Calculated properties

According to vdW-DF2, CH2 on an otherwise clean Cu(111) surface (coverage 1.14 per nm², intact) has a shortest bond from adsorbate C to surface Cu of 2.03 Å.